substitutional Zr at the Mo site 1.7 Å below the Si-terminated (10-11) surface of hexagonal MoSi$_{2}$
functional: BEEF-vdW on rescaled rev-vdW-DF2 geometries
remark: the same calculation in rev-vdW-DF2 missed its lab check on pure metals
energy to replace one molybdenum atom with zirconium using the elemental solids as reservoirs: -0.47 eV
impurity segregation energy, E(this site) − E(same site type 4.6 Å deep): -0.73 eV

zircon-type ZrSiO$_{4}$, F-N pair (FO–NO), charge -1, spin 1/2, about Cs symmetry, nucleus: Zr with 7 O at 2.15 to 2.32 Å and 1 F at 2.26 Å, with the most spin
functional: hybrid DFT (HSE06)
remark: this charge is never the stable one
local spin population from Voronoi analysis: 0.728 electrons
atomic s spin population ρ$_{s}$ (PAW sphere): 0.067 electrons
p-orbital spin population in the atom's PAW sphere: -0.004 electrons
atomic d spin population ρ$_{d}$ (PAW sphere): 0.584 electrons
N$_{f}$↑ − N$_{f}$↓ in the atom's PAW sphere: 0.001 electrons

the gas-phase dissociation Se(NEtMe)2⁺ → Se(NEtMe) + NEtMe⁺ (rearranged)
functional: ωB97M-V//ωB97X-D3(BJ)
remark: not checked against measurements; the ion is at best metastable
energy of dissociation at 0 K: -0.18 eV

interstitially incorporated Ni in amorphous Hf$_{2}$Si$_{2}$O$_{5}$N$_{2}$, E$_{F}$ = (E$_{VBM}$ + E$_{CBM}$)/2
functional: DFT (r2SCAN)
remark: not checked against measurements; a learned potential made the glass
energetically favoured charge state: 0.00 e

HCHO(ads) → HCO(ads) + H(ads) on Al-terminated D023-ZrAl$_{3}$(110)
functional: r2SCAN+rVV10//rev-vdW-DF2
remark: the same calculation in rev-vdW-DF2 missed its lab check
reaction barrier measured from the adsorbed reactant: 1.14 eV
TS energy vs. gas-phase reactant: -0.81 eV

low-quartz SiO$_{2}$ (0001) surface capped with F at 9.7 atoms per nm², etch step (*O)2SiF2 + HF(g) + H2O(g) → (*O)SiF3 + *OH + H2O(g) (HF breaking the Si-O back bond, with H2O as the proton's relay), cell area 1.44 nm²
functional: HSE06-D3(BJ)//r2SCAN+rVV10 with a ωB97M-V cluster correction
remark: r2SCAN+rVV10 missed its lab check on barriers; a barrierless path may exist; a better way to the gas may need less; a state may be no true minimum; the saddle may be that of another motion
effective barrier (largest energy rise from an earlier to a later state along the pathway, including desorption): 0.88 eV

the transition state of the gas-phase insertion RuCl2(CO)3 + SiF2 → Ru(SiClF2)Cl(CO)3, singlet path, step 2 of 2
functional: ωB97X-V
scissile Ru–Cl bond distance: 3.04 Å
Mayer bond order of the Ru–Cl bond broken in the reaction: 0.19
ruthenium–silicon distance for the bond that the reaction forms: 2.31 Å
Ru-Si MBO (bond formed on reaction): 0.88
silicon–chlorine distance for the bond that the reaction forms: 2.08 Å
Si-Cl MBO (bond formed on reaction): 1.05

the aqueous oxidation of the Si-H bond of Si(SiH3)2(OH)-H (a cluster model of silicon) by H2O2 with F⁻, 3 further explicit waters, etchant at 1 mol/L, its parts already together, multistep oxidation
functional: PBE0-D3(BJ)/SMD//B3LYP-D4
remark: this method missed its lab check; the change with temperature is unreliable
per-bond log10 TST rate (rate in s⁻¹) for 1 M preassociated etchant at T = 80 °C: -0.3

alpha-Al$_{2}$O$_{3}$ (R-3c), C on the O site (CO), spin state with total moment 0 μB for defect charge +4 and 1 μB for defect charge +3
functional: DD-r2SCAN
remark: it has rearranged away from the named sites; the same atoms are lower as another defect; an unsure charge correction; such values missed their lab check
relaxation energy in charge state +4, from the equilibrium geometry of charge state +3: 1.85 eV
HR factor, q = +4, starting at the q = +3 geometry: 29
effective phonon energy ħΩ in charge state +4, along the +4/+3 configuration coordinate: 57 meV
relaxation energy in charge state +3, from the equilibrium geometry of charge state +4: 2.06 eV
HR factor, q = +3, starting at the q = +4 geometry: 31
effective phonon energy ħΩ in charge state +3, along the +4/+3 configuration coordinate: 62 meV

MgO, Sc-vacancy pair (ScMg–VO), charge 0, spin 1/2, about C2v symmetry, nucleus: Mg with 5 O at 2.07 to 2.13 Å, 2.94 Å from the atom with the most spin, mean of 2 alike
functional: hybrid DFT (HSE06)
remark: the isotropic part lacks core polarization
smallest-magnitude principal value of the ²⁵Mg hyperfine tensor: 2.12 MHz
²⁵Mg principal hyperfine coupling constant of intermediate magnitude: 2.41 MHz
largest-magnitude ²⁵Mg A-tensor eigenvalue: 2.96 MHz

hydroxylated β-Ga$_{2}$O$_{3}$(010) with 5.8 terminal and 5.8 bridging OH/nm², reaction O-GaCl2* + H2O → O-GaCl(OH)* + HCl (co-reactant's ligand exchange; following O-H* + GaCl3 → O-GaCl2* + HCl; the grafted Ga is bonded to one O and two OH of the surface), 1.37 nm² supercell
functional: r2SCAN+rVV10
length of the newly formed Ga-O bond in the product: 1.94 Å

(V_O + 2F) near the interface of 4H-SiC(11-20) with overlying SiO$_{2}$, 0.6 Å deep in a-SiO$_{2}$, measured from interface 1
functional: DFT (r2SCAN)
remark: one site in one model; one charge is only metastable; includes a wider rearrangement of the stack; its rebonding leaves an atom further out short of a bond; the same calculation in HSE06 missed its lab check
(+1/0) charge transition level above the VBM of 4H-SiC: -1.09 eV

gaseous Mo(CO)5(thf), name: pentacarbonyl(tetrahydrofuran)molybdenum
functional: binary-encounter-Bethe (BEB) theory on Hartree-Fock orbitals with an ωB97M-V threshold
remark: not checked against measurements
total electron impact ionisation cross-section at 8 eV: 0.163 Å²
total electron impact ionisation cross-section at 10 eV: 1.24 Å²
total electron impact ionisation cross-section at 12 eV: 2.31 Å²
total electron impact ionisation cross-section at 15 eV: 3.86 Å²
total electron impact ionisation cross-section at 20 eV: 8.33 Å²
total electron impact ionisation cross-section at 30 eV: 17.3 Å²

polar orthorhombic (Pca21) HfO2 with Y on 12.5% of the cation sites and compensating vacancies on 3.12% of the O sites, with the dopants filling adjacent cation planes in turn, normal to the polar phase's b axis, stress-free, Hf28Y4O62 cell, uniform polarization reversal with oxygen crossing the cation planes, through Pbcm
functional: r2SCAN+rVV10
volume per cation at the transition state: 33.21 Å3
theoretical energy band gap (at the transition state): 3.95 eV

tBuOH adsorbed on bare monoclinic ZrO2(-111), coverage 0.75 per nm², reacted: split into C4H9O (on Zr) and H (on O), 1 O-H bond opened
functional: ωB97M-V//r2SCAN+rVV10
remark: other products may be lower
reactive adsorption energy relative to the gas-phase molecule (negative = exothermic): -1.67 eV

sinoite (Si$_{2}$N$_{2}$O), F on the O site (FO), μ$_{tot}$(q = 0) = 1 μB, μ$_{tot}$(q = -1) = 0 μB, q = 0 in a metastable atomic configuration
functional: DD-r2SCAN
remark: one charge is never the lowest (negative U); it has rearranged away from the named sites; one vibration describes it poorly; from an extrapolated curve; such barriers missed their lab check, and real ones can be far lower
classical hole capture barrier at charge -1 from the configuration coordinate diagram: 0.96 eV

slab model of the monoclinic ZrO$_{2}$ (-111) surface (P21/c, free-standing, 6 cation layers), both faces carrying 2 H$_{2}$O each, Sr-doped (1 Sr for Zr, 1 V_O) per 44 Å² cell, dopants in the middle of the film
functional: r2SCAN+rVV10
remark: not checked against measurements; sensitive to the arrangement of H; the k-mesh can miss a band edge
higher of the two faces' vacuum levels minus the valence band edge energy: 6.65 eV
ionization energy of the surface with the lower vacuum level: 6.60 eV
χ (face with higher E$_{vac}$): 2.65 eV
lower-vacuum-level-side electron affinity: 2.59 eV
theoretical energy band gap (counting any surface states): 4.00 eV

reaction of adsorbed Si$_{2}$H$_{6}$ with adsorbed I to form adsorbed SiH$_{3}$SiH$_{2}$ and HI on the Si-terminated (210) surface of TiSi (lattice constants b < c < a)
functional: harmonic transition-state theory on RPBE//rev-vdW-DF2
remark: an adsorbate has partly split; only an estimate, as no saddle converged
log10(k$_{f}$/s⁻¹) at 200 °C, per site at unit coverages: 0.2
log10(k$_{f}$/s⁻¹) at 300 °C, per site at unit coverages: 2.6
log10(k$_{f}$/s⁻¹) at 400 °C, per site at unit coverages: 4.3

reaction Ir(acac)3* → Ir(CH$_{3}$C(O)CC(CH$_{3}$)O)(acac)2* + H* on Ir(111) precovered with 15.5 Zn per nm², 1.61 nm² cell, acac: acetylacetonate
functional: rev-vdW-DF2
remark: the barrier may be too high, as the path starts above the reactants' lowest state
breaking C-H bond distance at the TS: 2.05 Å
absolute value of the transition-state imaginary frequency, frozen slab: 558 cm-1
net adsorbate charge at the transition state from Bader analysis: -1.21 e
ZPE correction to the forward barrier: -0.26 eV

Ti (P63/mmc), free-standing 0.87 nm diameter [2-1-10] nanowire, 10 atoms per repeat
functional: PBEsol on rescaled r2SCAN geometries
remark: functionals differ widely on its moments
maximum atomic magnetic moment: 0.46 μ_B
minimum atomic magnetic moment m$_{min}$ (negative when opposite to the largest moment): -0.46 μ_B
net total of the atom-resolved magnetic moments (10-atom cell): 0.01 μ_B

α-AlF3(11-20), ligand transfer F* + SiHCl(CH3)2 → Cl* + SiHF(CH3)2, which hands Cl to a top Al atom (originally bonded to 5 F), 1.39 nm² cell
functional: HSE06-D3(BJ)//r2SCAN+rVV10
remark: not checked against measurements; the ligand ends on another atom
reaction energy from the strongest-bound state located to the separated products: 1.36 eV

HfZrO$_{4}$ (Pc), oxygen–zirconium divacancy (VO–VZr), 2Hf+1Zr-coordinated O site (mean 2.11 Å), net spin polarization 1 μB in the +1 charge state and 0 μB in the 0 charge state, 0 state taken in its metastable configuration
functional: DFT (r2SCAN)
remark: such barriers missed their lab check, and real ones can be far lower
classical electron capture barrier at charge +1 from the configuration coordinate diagram: 1.02 eV

amorphous InZnO_x (In/Zn = 1/2), O atom (bonded to 2 In and 2 Zn; 3.96 Å from the defect) at an O vacancy (charge 0; the missing O was bonded to 2 In and 1 Zn; nearest metals Zn at 1.6 Å, In at 1.7 Å, In at 1.8 Å, In at 3.3 Å and Zn at 3.6 Å)
functional: LAK on r2SCAN geometries
remark: such values missed their lab check; a learned potential made the glass
¹⁷O quadrupolar coupling constant C_Q: 3.20 MHz

the reaction Ru(C2H5)Cp(CO)2* + O* → Ru(C2H5)Cp(CO)* + CO2* on Ru(10-15) precovered with 5.9 O per nm², 1.69 nm² cell
functional: rev-vdW-DF2
remark: the barrier may be far too high, as the path may not begin at the reactant's lowest pose; the layer rearranges into a higher form than its reference, and a lower one may exist; the search may have missed a lower arrangement of the layer; the barrier may be too low, as DFT didn't follow the whole path; DFT didn't follow the whole path
breaking Ru-C bond distance at the TS: 2.03 Å
C-O bond length in the transition state (forming bond): 1.71 Å
absolute value of the transition-state imaginary frequency, frozen slab: 350 cm-1
net adsorbate charge at the transition state from Bader analysis: -1.32 e
ZPE correction to the forward barrier: -0.02 eV